First-principles data

r2SCAN+U predicts that SrAgNiF6 (space group P21/c) has a ΔE$_{f}$ of -2.56 eV per atom.
r2SCAN+rVV10 predicts that triclinic C$_{6}$H$_{5}$IN$_{2}$O$_{2}$ (space group P$\bar{1}$) has a ΔE$_{f}$ of -0.06 eV per atom.
r2SCAN+rVV10 predicts that monoclinic PuNp$_{2}$Rb$_{3}$S$_{6}$ (space group C2/m) has a ΔE$_{f}$ of -1.94 eV per atom.
DFT-r2SCAN gives cubic In$_{2}$Ru$_{3}$La$_{5}$ (space group I2$_{1}$3) a ΔE$_{f}$ of -0.46 eV per atom.
r2SCAN+U gives monoclinic Ge$_{2}$VO$_{6}$ (space group C2/c) a ΔE$_{f}$ of -2.01 eV per atom.
DFT-r2SCAN predicts that Ca2Bi4Ti5O18 (space group Aea2) has a ΔE$_{f}$ of -2.69 eV per atom.
r2SCAN+rVV10 gives monoclinic NiTaS$_{3}$ (space group P2$_{1}$/m) a ΔE$_{f}$ of -0.86 eV per atom.
r2SCAN+U gives orthorhombic Np$_{2}$RaF$_{11}$ (space group Ibam) a ΔE$_{f}$ of -3.80 eV per atom.
DFT-r2SCAN predicts that monoclinic Ni$_{3}$Fe$_{3}$P$_{2}$ (space group C2) has a ΔE$_{f}$ of -0.36 eV per atom.
DFT-r2SCAN predicts that SrPt2O4 (space group P-1) has a ΔE$_{f}$ of -1.45 eV per atom.
r2SCAN+rVV10 predicts that orthorhombic C$_{12}$H$_{8}$Br$_{2}$N$_{4}$Ni (space group Fdd2) has a ΔE$_{f}$ of 0.01 eV per atom.
r2SCAN+rVV10 predicts that monoclinic CaNa$_{2}$I$_{2}$Br$_{2}$ (space group C2/m) has a ΔE$_{f}$ of -1.77 eV per atom.
DFT-r2SCAN predicts that La3ScAu2 (space group Ibam) has a ΔE$_{f}$ of -0.61 eV per atom.
r2SCAN+rVV10 gives tetragonal Sc$_{2}$Rb$_{2}$Sb$_{2}$S (space group I4/mmm) a ΔE$_{f}$ of -1.24 eV per atom.
r2SCAN+U gives monoclinic BaFeP$_{2}$O$_{8}$ (space group C2/m) a ΔE$_{f}$ of -2.47 eV per atom.
r2SCAN+rVV10 predicts that monoclinic La$_{6}$Sb$_{5}$Se (space group C2/m) has a ΔE$_{f}$ of -1.66 eV per atom.
r2SCAN+rVV10 predicts that monoclinic USr$_{2}$Na$_{3}$S$_{6}$ (space group C2/m) has a ΔE$_{f}$ of -1.88 eV per atom.
Experiment gives MoOF4 (P21/c) a formation enthalpy of -1377 kJ/mol. r2SCAN+rVV10 gives monoclinic molybdenum oxide tetrafluoride (MoOF$_{4}$) (space group P2$_{1}$/c) a ΔE$_{f}$ of -2.63 eV per atom.
DFT-r2SCAN predicts that orthorhombic AlInMgS$_{4}$ (space group Imma) has a ΔE$_{f}$ of -1.19 eV per atom.
DFT-r2SCAN predicts that monoclinic K$_{4}$Cm$_{2}$(CO$_{3}$)$_{3}$F$_{4}$ (space group C2) has a ΔE$_{f}$ of -2.61 eV per atom.
r2SCAN+U predicts that monoclinic Cu$_{2}$Cs$_{2}$Si$_{8}$O$_{19}$ (space group P2$_{1}$/m) has a ΔE$_{f}$ of -2.75 eV per atom.
r2SCAN+U gives triclinic LiPuO$_{6}$P (space group P$\bar{1}$) a ΔE$_{f}$ of -2.65 eV per atom.
DFT-r2SCAN predicts that Mg6PtAu5 (space group Immm) has a ΔE$_{f}$ of -0.65 eV per atom.
DFT-r2SCAN gives monoclinic InTl$_{2}$KF$_{6}$ (space group P2$_{1}$/c) a ΔE$_{f}$ of -2.54 eV per atom.